Compound & Symmetry & Theory & Formation energy [eV/atom] \\
\hline
orthorhombic Al₃La₂O₉Sc & Cmmm, No. 65 & MACE-MPA-0 (machine-learned potential) & -3.3 \\
hexagonal FeHf₆STe & P6̄, No. 174 & PET-OMat-S (machine-learned potential) & -0.5 \\